Computed values

We ran HISS+SOC on the (100) surface of Ta4CoSi in I422 (6.1 Å film) and found that its calculated band gap is 0.00 eV.